Cr8Ni intermetallic (I4/mmm, #139) by GAM (remark: doubtful: it includes the strain energy of another functional's geometry) → ΔEf 0.3 eV per atom
Al4NAs2Sb (R3m, #160) by HSE06 → calculated bandgap energy 0.0 eV
Ta5Mn4Ir intermetallic (P4/mmm, #123) by SOGGA (remark: doubtful: the average over energy may be far from the value at the Fermi level itself, and can even change the other way) → DOS within ~0.2 eV of EF 0.680 states/eV per atom
2H-YCuO2 (P63/mmc), -3% biaxial strain in the (0001) plane by PBEsol (remark: doubtful) → hole effective mass (harmonic mean over directions) 7.586 m_e
Co2Pb3 (P-3m1) by r2SCAN+rVV10 → calculated bandgap energy 0.0 eV
cadmium mercury selenide (Cd3HgSe4) (R3m, #160) by PBEsol → bulk elastic modulus 52 GPa
manganese lead germanide (Mn16PbGe) (C2/m, #12) by PBEsol → bulk elastic modulus 251 GPa
hexagonal GeSb4Te7 by rev-vdW-DF2 → V/N 32 Å³ per atom
Sc3RhIr2Ge3 (Amm2) by SevenNet-l3i5 (machine-learned potential) (remark: without LO-TO splitting) → maximum zone-center phonon frequency (no LO-TO splitting) 258 cm-1
Ba4SnGeBi4 (Cm, #8), (010) in-plane biaxial strain of +2.4% by optPBE-vdW → E(ε) − E(0) 5.642 meV/atom, direction-averaged in-plane stress σip (positive for tension) 0.970 GPa
Ca5PdAg4 intermetallic (P4/mmm, #123), -0.5% strain applied along the [100] axis by LDA → DOS within ~0.2 eV of EF 0.586 states/eV per atom, E(ε) − E(0) 0.057 meV/atom, σ (uniaxial, tension positive) -0.293 GPa
SeO2Cl2 (Fdd2, #43), at p = 2 GPa by rev-vdW-DF2 (remark: doubtful) → hole effective mass (harmonic mean over directions) 2.762 m_e